Computed values

Sr4CdTl3 (I4/mmm, No. 139) by r²SCAN => absorptive part of the interband relative permittivity at 0.5 eV 67, absorptive part of the interband relative permittivity at 0.75 eV 29, absorptive part of the interband relative permittivity at 1 eV 22, absorptive part of the interband relative permittivity at 1.25 eV 21, absorptive part of the interband relative permittivity at 1.5 eV 14, absorptive part of the interband relative permittivity at 2 eV 6.9
Zr2AgZn2 (P4/mbm, No. 127) by r²SCAN => absorptive part of the interband relative permittivity at 3 eV 12, absorptive part of the interband relative permittivity at 5 eV 6.4
Pu(BH4)2 (R-3m, No. 166) by r²SCAN => absorptive part of the interband relative permittivity at 3 eV 0.80, absorptive part of the interband relative permittivity at 5 eV 0.66
NbNi4Rh (F-43m) by r²SCAN => absorptive part of the interband relative permittivity at 3 eV 22, absorptive part of the interband relative permittivity at 5 eV 7.0
ScPt6Zn5 (Cmmm, No. 65) by r²SCAN => absorptive part of the interband relative permittivity at 0.5 eV 51, absorptive part of the interband relative permittivity at 0.75 eV 29, absorptive part of the interband relative permittivity at 1 eV 26, absorptive part of the interband relative permittivity at 1.25 eV 23, absorptive part of the interband relative permittivity at 1.5 eV 18, absorptive part of the interband relative permittivity at 2 eV 16
CaPdPt2B (P4/mmm) by r²SCAN => absorptive part of the interband relative permittivity at 3 eV 8.2, absorptive part of the interband relative permittivity at 5 eV 4.7
CaCuGe (Pnma, No. 62) by r²SCAN => absorptive part of the interband relative permittivity at 0.5 eV 21, absorptive part of the interband relative permittivity at 0.75 eV 24, absorptive part of the interband relative permittivity at 1 eV 23, absorptive part of the interband relative permittivity at 1.25 eV 15, absorptive part of the interband relative permittivity at 1.5 eV 11, absorptive part of the interband relative permittivity at 2 eV 15
Hf3Nb2B6 (Cmmm, No. 65) by r²SCAN => absorptive part of the interband relative permittivity at 3 eV 15, absorptive part of the interband relative permittivity at 5 eV 11
Sc8CO3N4 (R-3m, No. 166) by r²SCAN => absorptive part of the interband relative permittivity at 3 eV 3.6, absorptive part of the interband relative permittivity at 5 eV 4.6
NbMnSi (P4/nmm, No. 129) by r²SCAN => absorptive part of the interband relative permittivity at 0.5 eV 49, absorptive part of the interband relative permittivity at 0.75 eV 46, absorptive part of the interband relative permittivity at 1 eV 41, absorptive part of the interband relative permittivity at 1.25 eV 30, absorptive part of the interband relative permittivity at 1.5 eV 26, absorptive part of the interband relative permittivity at 2 eV 23
Ti2MnFe (P4/mmm, No. 123) by r²SCAN => absorptive part of the interband relative permittivity at 0.5 eV 62, absorptive part of the interband relative permittivity at 0.75 eV 29, absorptive part of the interband relative permittivity at 1 eV 29, absorptive part of the interband relative permittivity at 1.25 eV 22, absorptive part of the interband relative permittivity at 1.5 eV 17, absorptive part of the interband relative permittivity at 2 eV 16
La2Pt3 (Cmce, No. 64) by r²SCAN => absorptive part of the interband relative permittivity at 3 eV 16, absorptive part of the interband relative permittivity at 5 eV 9.7
Sr2Cu3GaAl4 (P-4m2, No. 115) by r²SCAN => absorptive part of the interband relative permittivity at 0.5 eV 91, absorptive part of the interband relative permittivity at 0.75 eV 45, absorptive part of the interband relative permittivity at 1 eV 24, absorptive part of the interband relative permittivity at 1.25 eV 18, absorptive part of the interband relative permittivity at 1.5 eV 19, absorptive part of the interband relative permittivity at 2 eV 18
YAuGa3 (I-4m2, No. 119) by r²SCAN => absorptive part of the interband relative permittivity at 0.5 eV 15, absorptive part of the interband relative permittivity at 0.75 eV 45, absorptive part of the interband relative permittivity at 1 eV 36, absorptive part of the interband relative permittivity at 1.25 eV 39, absorptive part of the interband relative permittivity at 1.5 eV 33, absorptive part of the interband relative permittivity at 2 eV 22
Nb5Ru6Ge (Immm, No. 71) by r²SCAN => absorptive part of the interband relative permittivity at 0.5 eV 59, absorptive part of the interband relative permittivity at 0.75 eV 42, absorptive part of the interband relative permittivity at 1 eV 39, absorptive part of the interband relative permittivity at 1.25 eV 38, absorptive part of the interband relative permittivity at 1.5 eV 37, absorptive part of the interband relative permittivity at 2 eV 34
Ca2In3Bi3 (Pmmm, No. 47) by r²SCAN+rVV10 => absorptive part of the interband relative permittivity at 0.5 eV 129, absorptive part of the interband relative permittivity at 0.75 eV 87, absorptive part of the interband relative permittivity at 1 eV 53, absorptive part of the interband relative permittivity at 1.25 eV 38, absorptive part of the interband relative permittivity at 1.5 eV 27, absorptive part of the interband relative permittivity at 2 eV 17